Formula, Symmetry, Case, Functional, Result
IrCo2, "Immm, no. 71", +4.5% biaxial strain parallel to (010), DFT-PBE, mean density of states in a window of roughly ±0.4 eV centred on EF 1.552 states/eV per atom; largest local magnetic moment (spin contribution) 1.460 μB; total energy per atom referenced to zero strain 47.32 meV atom⁻¹; mean in-plane stress σ∥ (positive = tensile) 12.23 GPa
Hf4Ni7Ge6, "Im-3m, no. 229", under uniaxial strain of +1.6% in the [001] direction, DFT-PBEsol, mean density of states in a window of roughly ±0.4 eV centred on EF 0.741 states/eV per atom; total energy per atom referenced to zero strain 1.738 meV atom⁻¹; axial stress under uniaxial loading (tensile positive) 2.631 GPa